Computed values

| formula | space group | case | theory | remark | mean electron effective mass [electron masses] |
|---|---|---|---|---|---|
| NbCuO3 | P21/c | - | GGA-PBEsol | - | 1.23 |
| AlCrF6 | R-3 | - | r2SCAN meta-GGA | - | 3.73 |
| Pt2TiZrSi2 | R3m | - | HSE06 hybrid DFT | - | 1.34 |
| Pt2SnO6 | C2/m | ultrathin sheet, 2 layers | HISS+SOC | - | 1.05 |
| Cd4ZnSe2Te3 | R3m | - | r2SCAN meta-GGA | - | 0.09 |
| CaPS3 | R-3 | - | DFT-LDA | - | 0.96 |
| Ag3LaGa2O6 | C2/m | - | GGA-PBEsol | - | 0.40 |
| TiP2S6 | R3 | - | DFT-LDA | - | 1.67 |
| HfSe2 | C2/m | - | optB88-vdW | doubtful | 0.41 |
| InSb3S6 | P21/m | - | DFT-LDA | - | 0.40 |
| ZrSe2 (zirconium diselenide) | P63mc | ultrathin sheet, 4 layers | r2SCAN+rVV10 | - | 0.40 |
| Lu4SO7 | Cm | - | r2SCAN meta-GGA | - | 1.79 |
| Ag2HPS4 | P1 | - | GGA-PBEsol | doubtful | 0.29 |
| HfFr4Te4 | I-42m | - | MS0 | - | 1.03 |
| Ga3InP2As2 | Cm | - | GGA-PBEsol | - | 0.06 |
| ScK3H4F2 | P-1 | - | HSE06 hybrid DFT | - | 1.11 |